Within HSE06, SrCaZnAsP in No. 36 is found to have a calculated E_gap of 1.45 eV.
Within r2SCAN, Y₂ScRhPd₂Sn₃ in No. 38 is found to have an absorption cross section per unit volume of a small sphere in water from 400 to 700 nm of 12 μm²/μm³ and an absorption cross section per unit volume of a small sphere in water from 700 to 1350 nm of 3.9 μm²/μm³.
Within r2SCAN+U, Fr₂NaNpCl₆ in No. 225 is found to have an average volume per atom of 33.3 Å3/atom.
Within r2SCAN, Ba3Ag3Ga8 in Immm is found to have an occupation n_5p per Ba atom of 5.9, a DOS-weighted average of E − EF over occupied Ba 5p states of -13.45 eV, an occupation n_4d per Ag atom of 9.8, a DOS-weighted average of E − EF over occupied Ag 4d states of -4.84 eV, an occupation n_4s per Ga atom of 1.3 and a DOS-weighted average of E − EF over occupied Ga 4s states of -6.06 eV.
Cs₈H₃Br₄Cl in No. 166 was studied in r2SCAN+rVV10, where its H-site Vzz equals -0.014 ×10²¹ V/m², its EFG asymmetry (H) equals 0.37, its H quadrupolar coupling constant CQ (absolute value) equals 0.0010 MHz, its highest-frequency H NQR line equals 0.0008 MHz, its Cl-site Vzz equals -0.34 ×10²¹ V/m² and its EFG asymmetry (Cl) equals 0.00.
Within r2SCAN, Ba₂Ni₅Ge₃ in No. 72 is found to have a closest Ni–Ge contact distance of 2.30 Å and a closest Ba–Ni contact distance of 3.23 Å.
BaZrWO₆ in No. 163 was studied in r2SCAN, where its ΔEf equals -3.07 eV per atom.
Within r2SCAN+rVV10, ordered Cs₀.₇₅Rb₀.₂₅O₂ in No. 121 is found to have a mean Cs Bader volume of 36.8 Å³, a mean Rb Bader volume of 28.1 Å³ and a mean O Bader volume of 17.2 Å³.
Within r2SCAN+U shifted to the HSE06 gap, Co₂F₅ in No. 2 is found to have a RI at 589 nm (38° from the c axis) of 1.71, a RI at 589 nm (vibration direction 20° from a) of 1.80 and a RI at 589 nm (vibration direction 18° from b) of 1.84.
Within r2SCAN, CsH₃P₂O₆ in No. 2 is found to have an occupation n_5p per Cs atom of 6.0, a band center ε_5p − E_VBM of occupied Cs states of -5.86 eV, an occupation n_1s per H atom of 0.4, a band center ε_1s − E_VBM of occupied H states of -7.80 eV, an occupation n_3p per P atom of 1.5 and a band center ε_3p − E_VBM of occupied P states of -5.34 eV.
V₂IrSi₂ in No. 127 was studied in r2SCAN, where its V-projected spin moment magnitude from a calculation with spin-orbit coupling equals 1.35 μ_B.
ZrTiAl in No. 194 was studied in r2SCAN, where its ΔEf equals -0.36 eV per atom.